First-principles data

- an adatom of H on free-standing monolayer MoSi2N4: r²SCAN+rVV10 (remark: a shallow level, mostly set by the cell's size; depends on the cell's size; one charge is never the lowest in HSE06 (negative U); such values missed their lab check) transition level above valence band (+1/0) 1.37 eV, transition level below conduction band (+1/0) 0.53 eV, transition level relative to the vacuum level (+1/0) -4.10 eV